Simulation summary

* tetragonal KNa$_2$AsO$_4$ (I$\bar{4}$2m): r2SCAN meta-GGA unit-cell parameter a 5.728 Å, c lattice constant 7.247 Å